Compound, Space group, System, Theory, Remark, Density of states within about 0.2 eV of the Fermi level [states/eV per atom]
tetragonal Pt₈In, I4/mmm, "(001) facet, 7.9 Å thick film", DFT (PBEsol), -, 1.085
hexagonal CaPtAs, P6̄m2, "(112̄0) facet, 6.3 Å thick film", DFT (PBEsol), -, 0.781
D023 ZrAl₃, -, "(100) facet, 4.0 Å thick film", DFT (r2SCAN), -, 0.547
orthorhombic Hf₃TiBi₄, Pmmn, "ultrathin sheet, 1-layer", rVV10, doubtful, 0.687